First-principles data

## InBN2 (P-6m2)
rev-vdW-DF2 results
formation enthalpy: 1.08 eV atom⁻¹

## Mo1 Se12 W3 (P4/mmm)
DFT (PBE) results
formation enthalpy: 0.20 eV atom⁻¹

## Al1 Bi1 O3 (R3m)
MACE-MPA-0+D3(BJ) (machine-learned potential) results
formation enthalpy: -1.89 eV atom⁻¹

## BaSr2Zr3O9 (P4/mmm)
r2SCAN meta-GGA results
formation enthalpy: -3.62 eV atom⁻¹

## ZrMoS4 (P-6m2)
DFT-LDA results
formation enthalpy: -1.22 eV atom⁻¹

## Mo1 Si2 Ti1 (P2_1/m)
DFT (PBE) results
remark: doubtful: it includes the strain energy of another functional's geometry
formation enthalpy: -0.51 eV atom⁻¹

## La1 Ni1 Zn1 (P-62m)
PET-OMat-S (machine-learned potential) results
formation enthalpy: -0.41 eV atom⁻¹

## InGaSeTe (P-6m2)
PET-OMat-S+D3(BJ) (machine-learned potential) results
formation enthalpy: -0.35 eV atom⁻¹